protonolysis reaction HfHF3(g) + H2(g) → HfH2F2(g) + HF(g) / ωB97X-D3(BJ) / Hf–H internuclear separation for the new bond in the first-listed product 1.85 Å / Mayer bond order of the new Hf-H bond in the first product 0.97 / charge on Hf in the first product from Hirshfeld population analysis 0.87 e / r(H–F) for the bond formed in the second product 0.93 Å / Mayer bond order of the new H-F bond in the second product 0.97